Simulation summary

1. the gas-phase dissociative electron attachment e⁻ + Al2Cl6 → AlCl3⁻ + AlCl3: ωB97M-V//ωB97X-D3(BJ) (remark: not checked against measurements) E_th (thermochemical, 0 K) 0.10 eV
2. gas-phase dissociative electron attachment e⁻ + CF2=CFCH=CH2 → CH2CHCFCF + F⁻, parent molecule: 1,1,2-trifluoro-1,3-butadiene: ωB97M-V//ωB97X-D3(BJ) (remark: not checked against measurements) E_th (thermochemical, 0 K) 2.23 eV
3. the gas-phase dissociative electron attachment e⁻ + GeMe3(OSiH3) → GeMe2(OSiH3)⁻ + CH3: ωB97M-V//ωB97X-D3(BJ) (remark: not checked against measurements) E_th (thermochemical, 0 K) 1.59 eV
4. gas-phase electron-impact dissociative ionization WHCl4 + e⁻ → H⁺ + WCl4 + 2e⁻: B2GP-PLYP-D3(BJ)//ωB97X-D3(BJ) (remark: not checked against measurements) E_th (thermochemical, 0 K) 15.46 eV
5. gas-phase dissociative electron attachment e⁻ + LaEtCl2 → LaCl2⁻ + C2H5: r2SCAN-D4//ωB97X-D3(BJ) (remark: not checked against measurements) E_th (thermochemical, 0 K) 1.31 eV
6. the gas-phase dissociative electron attachment e⁻ + PF5 → PF4⁻ + F: CCSD(T)//ωB97X-D3(BJ) (remark: not checked against measurements) E_th (thermochemical, 0 K) 2.66 eV
7. gas-phase electron-impact dissociative ionization Al(CF3)Cl2 + e⁻ → Cl⁺ + Al(CF3)Cl + 2e⁻: ωB97M-V//ωB97X-D3(BJ) (remark: not checked against measurements) E_th (thermochemical, 0 K) 18.03 eV
8. formation of the TiF2(OH)⁺/OH⁻ ion pair in electron collisions with free TiF2(OH)2 molecules: PBE0-D3(BJ)//ωB97X-D3(BJ) (remark: not checked against measurements) E_th (thermochemical, 0 K) 11.45 eV
9. gas-phase electron-impact dissociative ionization HfCl3(OH) + e⁻ → Cl⁺ + HfCl2(OH) + 2e⁻: B2GP-PLYP-D3(BJ)//ωB97X-D3(BJ) (remark: not checked against measurements) E_th (thermochemical, 0 K) 18.18 eV
10. gas-phase dipolar dissociation e⁻ + InCl2(NH3) → InCl2⁻ + NH3⁺ + e⁻: r2SCAN-D4//ωB97X-D3(BJ) (remark: not checked against measurements) E_th (thermochemical, 0 K) 7.65 eV
11. OAc-loss channel giving rearranged [Cu(OAc)]⁻ in gas-phase DEA to Cu(OAc)2: PBE0-D3(BJ)//ωB97X-D3(BJ) (remark: not checked against measurements) E_th (thermochemical, 0 K) 2.42 eV
12. the gas-phase dissociative ionization e⁻ + Hacac → CH3C(OH)CHCO⁺ + CH3 + 2 e⁻, parent molecule: acetylacetone (enol): r2SCAN-D4//ωB97X-D3(BJ) E_th (thermochemical, 0 K) 9.85 eV
13. dissociative electron attachment to gas-phase AlHF yielding H⁻ and AlF: ωB97M-V//ωB97X-D3(BJ) (remark: not checked against measurements) E_th (thermochemical, 0 K) 0.46 eV
14. gas-phase dissociative ionization e⁻ + CH3CF2 → CH2=CF2 + H⁺ + 2 e⁻, parent molecule: 1,1-difluoroethyl radical: CCSD(T)//ωB97X-D3(BJ) (remark: not checked against measurements) E_th (thermochemical, 0 K) 15.26 eV
15. gas-phase dissociative electron attachment e⁻ + SnH3(tBu) → SnH3 + tBu⁻: PBE0-D3(BJ)//ωB97X-D3(BJ) (remark: not checked against measurements) E_th (thermochemical, 0 K) 2.58 eV
16. the gas-phase dissociative ionization e⁻ + WFCl4 → WFCl3 + Cl⁺ + 2 e⁻: ωB97M-V//ωB97X-D3(BJ) (remark: not checked against measurements) E_th (thermochemical, 0 K) 15.94 eV
17. ion-pair channel e⁻ + La(CF3)2(g) → La(CF3)⁺(g, rearranged) + CF3⁻(g) + e⁻: B2GP-PLYP-D3(BJ)//ωB97X-D3(BJ) (remark: not checked against measurements; the neutral has a lower form) E_th (thermochemical, 0 K) 5.39 eV
18. gas-phase dissociative electron attachment e⁻ + Hf(OtBu)4 → Hf(OtBu)3⁻ + OtBu: B2GP-PLYP-D3(BJ)//ωB97X-D3(BJ) (remark: not checked against measurements) E_th (thermochemical, 0 K) 4.99 eV
19. gas-phase dissociative ionization e⁻ + Zn(allyl)2 → Zn(allyl)⁺ + allyl + 2 e⁻: B2GP-PLYP-D3(BJ)//ωB97X-D3(BJ) (remark: not checked against measurements) E_th (thermochemical, 0 K) 9.22 eV
20. the gas-phase dissociative ionization e⁻ + InBr3(SMe2) → InBr2(SMe2) + Br⁺ + 2 e⁻: B2GP-PLYP-D3(BJ)//ωB97X-D3(BJ) (remark: not checked against measurements) E_th (thermochemical, 0 K) 15.10 eV
21. dissociative electron attachment to gas-phase Si(O)H2 yielding O⁻ and SiH2: B2GP-PLYP-D3(BJ)//ωB97X-D3(BJ) (remark: not checked against measurements) E_th (thermochemical, 0 K) 4.93 eV
22. dissociative electron attachment to gas-phase ZrCl3Br yielding ZrCl3⁻ + Br: ωB97M-V//ωB97X-D3(BJ) (remark: not checked against measurements; a ground state's spin is unsure) E_th (thermochemical, 0 K) 2.67 eV
23. gas-phase dissociative ionization e⁻ + ZnMeEt → ZnEt + CH3⁺ + 2 e⁻: B2GP-PLYP-D3(BJ)//ωB97X-D3(BJ) (remark: not checked against measurements) E_th (thermochemical, 0 K) 12.78 eV
24. the gas-phase dissociative electron attachment e⁻ + 4-ClC6H4NH2 → C6H5ClN (SMILES [NH]c1ccc(Cl)cc1) + H⁻, parent molecule: 4-chloroaniline: CCSD(T)//ωB97X-D3(BJ) (remark: not checked against measurements) E_th (thermochemical, 0 K) 3.14 eV
25. formation of the CoO⁺/OH⁻ ion pair in electron collisions with free CoO(OH) molecules: ωB97M-V//ωB97X-D3(BJ) (remark: not checked against measurements) E_th (thermochemical, 0 K) 10.80 eV
26. the gas-phase dissociative ionization e⁻ + InCl2(dmae) → InCl2 + dmae⁺ (rearranged) + 2 e⁻, dmae: 2-dimethylaminoethoxo: PBE0-D3(BJ)//ωB97X-D3(BJ) (remark: not checked against measurements) E_th (thermochemical, 0 K) 8.75 eV
27. dissociative electron capture by Bi(OH)2 in the gas phase giving Bi(OH) + OH⁻: ωB97M-V//ωB97X-D3(BJ) (remark: not checked against measurements) E_th (thermochemical, 0 K) 1.02 eV
28. dissociative electron attachment to gas-phase SiH3(NCO) yielding SiH2(NCO)⁻ + H: PBE0-D3(BJ)//ωB97X-D3(BJ) (remark: not checked against measurements) E_th (thermochemical, 0 K) 1.92 eV
29. gas-phase ion-pair formation e⁻ + RhCp(CO)(py) → RhCp(CO)⁻ + pyridine⁺ + e⁻, py: pyridine: ωB97M-V//ωB97X-D3(BJ) (remark: not checked against measurements) E_th (thermochemical, 0 K) 9.11 eV
30. electron-induced cleavage of a free IrF(CO)3 molecule into neutral IrF(CO)2, the CO⁺ fragment ion and 2 outgoing electrons: ωB97M-V//ωB97X-D3(BJ) (remark: not checked against measurements) E_th (thermochemical, 0 K) 15.60 eV
31. gas-phase dissociative electron attachment e⁻ + AlH2(iPr) → AlH2⁻ + iPr: CCSD(T)//ωB97X-D3(BJ) (remark: not checked against measurements) E_th (thermochemical, 0 K) 1.93 eV
32. reaction OCH3(g) + e⁻ → HCHO⁺(g) + H⁻(g) + e⁻, parent molecule: methoxy radical: r2SCAN-D4//ωB97X-D3(BJ) (remark: not checked against measurements) E_th (thermochemical, 0 K) 11.03 eV